- amorphous SiO2 with 4.1 OH per nm², reaction Mo(MeCp)(CO)2(NO) → Mo(MeCp)(CO)(NO)* + CO (Mo(MeCp)(CO)2(NO) = dicarbonyl(methylcyclopentadienyl)(nitrosyl)molybdenum) at a full inhibitor layer of acetic acid (bound by AcOH + OH* → C2H3O2* + H2O; 3.4 per nm²), less one molecule per cell,, 1.45 nm² cell, gas at 10 Pa: transition-state theory on optB88-vdW//r²SCAN+rVV10 (remark: not checked against measurements; an unconfirmed saddle; one patch of a glass that a learned potential made; the slab has a lower form; with estimated vibrations) lg(k/s⁻¹) for the reaction starting from the adsorbed state, 250 °C -4.3
- OH-terminated amorphous HfO2 (6.7 OH nm⁻²), reaction O-H* + InMe3 → O-InMe2* + CH4 (InMe3 = trimethylindium) at a full inhibitor layer of (dimethylamino)trimethylsilane (bound by SiMe3(NMe2) + H* → SiC3H9* + C2H7N; 2.5 per nm²), 1.19 nm² supercell, gas pressure 10 Pa: transition-state theory on HSE06-D3(BJ)//r²SCAN+rVV10 (remark: not checked against measurements; one patch of a glass that a learned potential made; with estimated vibrations) Arrhenius activation energy Ea with the adsorbed state as initial state, T = 250 °C 0.60 eV, lg(k/s⁻¹) for the reaction starting from the adsorbed state, 250 °C 7.3, log10 kr (reverse reaction, kr in s⁻¹) at 250 °C 2.1, log10 of the reactive uptake coefficient at 250 °C -5.9
- bare W(110), HfI4 adsorbed on a full inhibitor layer of pyridine (bound by pyridine → C5H4N* + ½ H2; 4.7 per nm²), less one molecule per cell,, 1.48 nm² cell, gas at 10 Pa: transition-state theory on optB88-vdW//r²SCAN+rVV10 (remark: not checked against measurements; it binds more strongly between the inhibitors; with estimated vibrations) log10(equilibrium coverage) of the molecularly adsorbed species at 250 °C, as a fraction of sites and with reactions neglected -5.7
- clean ruthenium (0001) surface, reaction HfCp(NMe2)3 → C11H22HfN3* + H* (by C-H scission; HfCp(NMe2)3 = (cyclopentadienyl)tris(dimethylamido)hafnium) at a full inhibitor layer of (dimethylamino)trimethylsilane (bound by SiMe3(NMe2) → SiC5H14N* + ½ H2; 1.9 per nm²), 1.57 nm² supercell, gas pressure 10 Pa: transition-state theory on r²SCAN+rVV10 (remark: not checked against measurements; an unconfirmed saddle; the inhibitors move aside, over an unknown barrier; with estimated vibrations) Arrhenius activation energy Ea with the adsorbed state as initial state, T = 250 °C 0.94 eV, lg(k/s⁻¹) for the reaction starting from the adsorbed state, 250 °C -0.7